## an O vacancy in amorphous In-Mg-Zn oxide (In:Mg:Zn = 3:1:2), mean over sites
HISS results
remark: a learned potential made the glass; not checked against measurements; leaves out sites that trap nothing, so probably too deep for the whole film; some of its traps are shallow in r2SCAN, and may ionise in a larger cell
(+2/0) charge transition level below the CBM: -0.12 eV
+2/0 defect level depth below the conduction band edge (positive = below EC), after any hop to a lower-energy site in each charge state: -0.27 eV
ε(+2/0) referenced downward from E_CBM, both charge states constrained to one site: 0.07 eV

## orthorhombic Sb2Se3 [Pnma], Er on Sb's site, on the 4c site with 6 Se neighbours at a mean 2.95 Å
DD-RSH-CAM results
remark: the carriers may be the host's own; a charge may not be stable; 4f levels left out
(0/−2) charge transition level below the CBM: 0.04 eV

## interstitial H in amorphous In-Sn-Zn oxide (In:Sn:Zn = 3:1:2), mean over samples
HISS results
remark: a learned potential made the glass; not checked against measurements
thermodynamic transition level (+1/-1) below EC (most favorable site per charge state, only hydride configurations at q = -1): -0.85 eV

## interstitial O₂ molecule in a-InZnO with In:Zn = 1:1, at a site beside a void where it rests at charge 0 as a triplet O2 molecule, with O bonded to Zn at 2.30 Å, In at 2.46 Å, and O bonded to Zn at 2.47 Å
DFT-HSE06 results
remark: a learned potential made the glass; not checked against measurements, and a related check on crystals missed; one site in one model; includes a lasting rearrangement of the glass
(−1/−2) charge transition level below the CBM: 0.83 eV

## m-HfO₂, point defect Tiᵢ
DFT-HSE06 results
remark: a lower state may be missing; less sure for a partly filled d or f shell; a charge may not be stable; the host's gap may be too narrow; this method missed its lab check
(−1/−2) charge transition level below the CBM: 0.21 eV

## ordered Hf₀.₅Zr₀.₅O₂ [Cmmm], point defect Taᵢ
DD-RSH-CAM results
remark: a lower state may be missing; spin-orbit coupling matters here, and is left out; less sure for a partly filled d or f shell; a charge may not be stable; the carriers may be the host's own; this method missed its lab check
(−1/−2) charge transition level below the CBM: 0.75 eV
(−2/−3) charge transition level below the CBM: 0.56 eV

## ordered Ga₀.₁₂₅Al₀.₈₇₅N [Cm], point defect Mgᵢ, ordered alloy
DFT-HSE06 results
remark: a lower state may be missing; the carriers may be the host's own; the host's gap may be too narrow; this method missed its lab check
(+2/0) charge transition level below the CBM: 1.04 eV

## Cl on N's site beside a vacancy of N in free-standing monolayer h-BN
rev-vdW-DF2 results
remark: the conduction band edge is a weakly bound state; such values missed their lab check
(+2/+1) charge transition level below the CBM: 6.44 eV
(+1/0) charge transition level below the CBM: 3.72 eV
(0/−1) charge transition level below the CBM: 1.56 eV

## a-InGaZnO (In:Ga:Zn = 10:1:1) with one O atom replaced by F, on O site, pre-defect bond distances 2.03 Å to Zn and 2.13/2.16/2.37 Å to In
DD-PBE0 results
remark: a learned potential made the glass; not checked against measurements; one site in one model; one of its charges may have a lower form; includes a lasting rearrangement of the glass
(+1/−1) charge transition level below the CBM: -0.46 eV

## a-InGaZnO (In:Ga:Zn = 4:1:1) with one O atom replaced by N, 3-fold O site, pre-defect bonds to In of 2.04/2.09/2.12 Å
HISS results
remark: a learned potential made the glass; not checked against measurements, and a related check on crystals missed; a single hole may be bound too weakly; one site in one model
(+1/0) charge transition level below the CBM: 0.88 eV
(+1/0) charge transition level above the VBM: 2.32 eV

## amorphous indium gallium zinc oxide (In:Ga:Zn = 1:3:2 in atomic ratio) with interstitial oxygen, at a site where it rests at charge 0 as a peroxide ion, with O bonded to Ga at 1.94 Å, Ga at 2.12 Å, and O bonded to Zn at 2.02 Å, Ga at 2.16 Å, Zn at 2.19 Å
DFT-HSE06 results
remark: a learned potential made the glass; not checked against measurements, and a related check on crystals missed; the RPA puts such levels lower in energy; one site in one model
(0/−2) charge transition level below the CBM: 1.72 eV

## H_i defect in amorphous In-Si oxide, cation ratio In:Si = 14:1, structure 4, 152 atoms per cell
HISS results
remark: a learned potential made the glass; not checked against measurements
thermodynamic transition level (+1/-1) below EC (most favorable site per charge state, only hydride configurations at q = -1): -1.05 eV
depth of the thermodynamic transition level ε(+1/-1) below the CBM, using the most stable site for each charge: -0.63 eV

## amorphous indium gallium zinc oxide (In:Ga:Zn = 3:2:1 in atomic ratio) with interstitial oxygen, at a site where it rests at charge 0 as a peroxide ion, with O bonded to Ga at 1.89 Å, Ga at 2.06 Å, and O bonded to Ga at 2.08 Å, In at 2.15 Å, In at 2.34 Å
HSE06 (relaxed in HSE06) results
remark: a learned potential made the glass; not checked against measurements, and a related check on crystals missed; the RPA puts such levels lower in energy; one site in one model
(0/−2) charge transition level below the CBM: 0.93 eV

## interstitial O in amorphous In-Ga-Zn oxide (In:Ga:Zn = 2:3:1), at a site where it rests at charge 0 as a peroxide ion, with O bonded to In at 2.11 Å, In at 2.17 Å, and O bonded to In at 2.12 Å, In at 2.12 Å
DD-PBE0 results
remark: a learned potential made the glass; not checked against measurements, and a related check on crystals missed; a single hole may be bound too weakly; one site in one model; includes a lasting rearrangement of the glass; a lower form of another sort isn't counted
(−1/−2) charge transition level below the CBM: 2.04 eV
(−1/−2) charge transition level above the VBM: 1.48 eV

## O_i defect in amorphous In-Zn oxide, cation ratio In:Zn = 1:2, at a site where it rests at charge 0 as a peroxide ion, with O bonded to In at 2.18 Å, In at 2.23 Å, In at 2.32 Å, and O bonded to Zn at 2.02 Å, Zn at 2.05 Å, Zn at 2.27 Å
HSE06 (relaxed in HSE06) results
remark: a learned potential made the glass; not checked against measurements, and a related check on crystals missed; one site in one model; a lower form exists; includes a lasting rearrangement of the glass; a lower form of another sort isn't counted
(−1/−2) charge transition level below the CBM: 1.02 eV
(−1/−2) charge transition level above the VBM: 0.99 eV

## amorphous indium gallium zinc oxide (In:Ga:Zn = 3:1:1 in atomic ratio) with interstitial oxygen, where, in charge state 0, a peroxide bond joins an O lying 2.23 and 2.26 Å from two In atoms to an O lying 2.08 Å from In and 2.14 Å from Ga
DFT-r2SCAN results
remark: a learned potential made the glass; not checked against measurements, and a related check on crystals missed; the RPA puts such levels lower in energy; one site in one model; includes a lasting rearrangement of the glass
(0/−2) charge transition level below the CBM: 0.35 eV